First-principles data

slab model of the monoclinic HfO2 (001) surface (P21/c, free-standing, 4 cation layers), F substituted for O at 2 F per O, 2 O replaced per 26 Å² on each face by r2SCAN+rVV10 (remark: not checked against measurements) => surface energy (mean of both faces, relative to the crystal and free HF and H2O at 0 K) -0.9 J/m2, energy relative to the bulk monoclinic (P21/c) phase and free HF and H2O at 0 K -387.5 meV per cation, energy change from the bare film (per O replaced by 2 F, taking up HF and giving off H2O, negative if favorable) -2.422 eV, magnitude of the difference between its faces' vacuum levels 0.00 eV, change in ionisation energy from the bare film (from the bulk band edge, mean of both faces) 1.70 eV
a free-standing (001) film of 6 cation layers cut from tetragonal (P42/nmc) ZrO2, indexed on a 3.6 × 3.6 × 5.2 Å cell, 2×1 cell, bare by r2SCAN+rVV10 (remark: not checked against measurements) => surface energy (mean of both faces) 1.6 J/m2, energy relative to the bulk monoclinic (P21/c) phase 503.9 meV per cation, energy of the crystal that it was cut from relative to the bulk monoclinic (P21/c) phase 60.9 meV per cation, magnitude of the difference between its faces' vacuum levels 0.00 eV
freestanding (001)-oriented Hf0.5Zr0.5O2 thin film 4 cation layers thick, cut from the ferroelectric orthorhombic Pca2_1 phase, c-axis polarization, plane-by-plane Hf/Zr alternation, 1 extra F⁻ on the + surface and as many F in place of O on the − surface per 26 Å² cell by r2SCAN on r2SCAN+rVV10 geometries (remark: not checked against measurements) => surface energy (mean of both faces, relative to the crystal and free HF and H2O at 0 K) 1.0 J/m2, energy relative to the bulk monoclinic (P21/c) phase and free HF and H2O at 0 K 486.6 meV per cation, energy of the crystal that it was cut from relative to the bulk monoclinic (P21/c) phase 55.3 meV per cation, vacuum level at the polarization's positive face minus that at its negative face -1.02 eV